Calculations on Na₁₇Li₃H₂(CH₃)₂(CN₂)₈ (#1) with r2SCAN+rVV10 yield a depth of the self-trapped hole's level of 3.04 eV and a hole self-trapping energy of 1.59 eV.
With DFT-r2SCAN, we obtain for yttrium carbodiimide (#167) a depth of the self-trapped hole's level of 1.30 eV and a hole self-trapping energy of 0.52 eV.
With DFT-r2SCAN, we obtain for rock-salt BaO (Fm-3m) a depth of the self-trapped hole's level of 1.07 eV, a hole self-trapping energy of 0.15 eV and a depth of the level of a hole self-trapped on O of 1.07 eV.
With DFT-r2SCAN, we obtain for ZrTi2O6 (P1) a depth of the self-trapped hole's level of 1.46 eV, a hole self-trapping energy of 0.48 eV and a depth of the level of a hole self-trapped on O of 1.46 eV.
With DFT-r2SCAN, we obtain for Pb₂Ca₇Ge₇F₄₈ (#146) a depth of the self-trapped hole's level of 4.53 eV and a hole self-trapping energy of 2.15 eV.
Calculations on Na₂Ba₂O₆ (#12) with DFT-r2SCAN yield a depth of the self-trapped hole's level of 2.61 eV and a hole self-trapping energy of 1.14 eV.
Calculations on Zn2TiO4 (Imma) with DFT-r2SCAN yield a depth of the self-trapped hole's level of 1.16 eV and a hole self-trapping energy of 0.34 eV.
With DFT-r2SCAN, we obtain for the barium titanium oxide Ba₃TiO₅ (#140) a depth of the self-trapped hole's level of 1.30 eV and a hole self-trapping energy of 0.52 eV.
Calculations on CsRb5Mg5Br2Cl14 (Cmc21) with r2SCAN+rVV10 yield a depth of the self-trapped hole's level of 2.71 eV and a hole self-trapping energy of 1.07 eV.
Calculations on Zn₈N₃H₈O₂F₁₁ (#1) with DFT-r2SCAN yield a depth of the self-trapped hole's level of 2.17 eV and a hole self-trapping energy of 0.97 eV.
Calculations on InAsS₄ (#82) with r2SCAN+rVV10 yield a depth of the self-trapped hole's level of 0.52 eV and a hole self-trapping energy of 0.03 eV.
With DFT-r2SCAN, we obtain for BaSi₃O₇ (#14) a depth of the self-trapped hole's level of 2.74 eV and a hole self-trapping energy of 1.17 eV.